Compound, Method, Remark, "Substitution energy (Zr taken from solid Zr, Nb returned to solid Nb) [eV]", "Segregation energy (from the like site 4.1 Å deep, negative if this site is favored) [eV]"
single Zr-for-Nb substitution 1.2 Å under the terminating Si plane of NbSi2(10-12), r²SCAN+rVV10 on rescaled rev-vdW-DF2 geometries, the same calculation in rev-vdW-DF2 missed its lab check on pure metals, -0.24, -0.51